Simulation summary

- In2AlP2As (space group P3m1), +1.6% isotropic strain within the (0001) plane: HSE06 calculated VBM–CBM gap 1.34 eV